Simulation summary

HISS run on O vacancy with added S near the amorphous Al₂O₃/amorphous SiO₂ interface, within non-crystalline Al₂O₃, 0.6 Å from interface no. 1 (remark: one site in one model; includes a wider rearrangement of the stack; its depth differs with its charge; the same calculation in HSE06 missed its lab check) finished: transition level above valence band of amorphous Al2O3 (+2/0) = 2.05 eV